formula	space group	case	functional	remark	result	lab value
PbHg4S5	Imm2	-	PBE+D3	doubtful: it includes the strain energy of another functional's geometry	formation energy -0.2 eV/atom	-
NbNO	I41md	-	PBE	-	static dielectric constant ε0 87	-
trigonal MnFe2Ni9	P-3m1	uniaxial strain ε = -0.75% along [1-100]	PBEsol	-	mean ε_trans 0.209 %	-
monoclinic MgTiO3 (magnesium metatitanate)	C2/m	+2% (001) biaxial strain	rSCAN	-	conduction-band effective mass 4.92 m₀	-
orthorhombic CsYCdSe3	Cmcm	+2% biaxial strain parallel to (010), zero out-of-plane strain	AM05	-	strain energy Es 5.859 meV/atom; ⟨σ∥⟩ (tension positive) 1.412 GPa	-
tetragonal ordered Si0.5Ge0.25Sn0.25	P-4m2	uniaxial strain ε = +1.6% along [110]	GFN1-xTB (tight binding)	-	strain energy Es 1.218 meV/atom; axial stress under uniaxial loading (tensile positive) 1.035 GPa	-
PbZrO3	Amm2	+3% biaxial strain in the (001) plane	PBEsol	doubtful	strain energy Es 20.10 meV/atom	-
NaZnHI2	Pmmm	-	LDA	-	formation energy -0.8 eV/atom	-
orthorhombic Cd3PSb	Cmme	lattice parameters set to Cd3PAs values	RPBE	-	calculated band gap Eg 0.0 eV	-
ScAlN2	P3m1	on the lattice of ScGaN2	r2SCAN	-	calculated minimum direct energy gap 3.511 eV	-
Mn2AsPS6	-	ultrathin sheet, under an in-plane biaxial strain of +6%	SevenNet-l3i5 (machine-learned potential)	-	strain energy Es 19.80 meV/atom; average in-plane stress (tensile positive) 1.039 N/m	-
Ti2ZrMoC4	C2/m	+2.25% biaxial strain in the (001) plane, other dimensions held	PBE	-	average DOS within approximately ±0.2 eV of the Fermi level 0.361 states/eV per atom	-
CoNi3Si8	C2/m	-	PBE	-	d_min(Ni–first shell) 2.326 angstrom; first-shell Ni bond distance (max.) 2.366 angstrom	-
AlN (aluminum nitride)	-	ultrathin sheet, -1.6% uniaxial strain along the shortest lattice vector	PBEsol	-	electron affinity (EA) 2.4 eV	-
CdI2-type tin(IV) selenide	-	[1-100] axis strained by -2.25%, remaining dimensions unchanged	GW (G0W0@PBEsol)	-	calculated minimum direct energy gap 1.492 eV	unstrained SnSe2 (CdI2 type, P-3m1): smallest direct gap = 1.97 eV (single crystal, 77 K, allowed direct transitions, optical absorption edge)
trigonal GaAl2B3N6	P3m1	at 2 GPa	r2SCAN+rVV10	-	cell length a 2.788 angstrom; length of lattice vector c 14.43 angstrom; theoretical density 4.105 g/cm3; average nearest-neighbour interatomic distance 1.718 angstrom; d_min(N–first shell) 1.572 angstrom; first-shell N bond distance (max.) 1.940 angstrom	-